Simulation summary

| formula | system | method | remark | C_Q(¹⁷O) [MHz] | asymmetry parameter η of the electric field gradient tensor |
|---|---|---|---|---|---|
| low-density a-InGaZnO₄ (ρ = 5.24 g/cm³) | O atom (neighbours Ga at 1.88 Å (which has 4 O), Ga at 1.92 Å (5 O), In at 2.11 Å (4 O); 3.41 Å from the defect) at an O vacancy (charge 0; the missing O was bonded to 2 In and 2 Zn; nearest metals In at 1.8 Å, In at 2.2 Å, Zn at 2.5 Å and Zn at 2.6 Å) | HSE06 on r²SCAN geometries | such values missed their lab check; a learned potential made the glass | 3.64 | 0.76 |